Computed values

Compound; Symmetry; System; Theory; Remark; Surface energy σ [J/m^2]
(11-20)-oriented 3R-copper aluminum dioxide surface; -; t_film = 8.5 Å; r2SCAN-L; doubtful: it includes the strain energy of another functional's geometry; 1.5
(100)-oriented GeHfTa surface; I4/mmm; t_film = 7.7 Å; MACE-MPA-0 (machine-learned potential); -; 2.0
(10-10)-oriented AgInPd₂Sc₄ surface; R-3m; t_film = 4.1 Å; PBEsol; -; 1.4
Hf6In2N; P-3m1; (0001) surface, 20.4 Å film; PET-OMAD-S (machine-learned potential); -; 1.7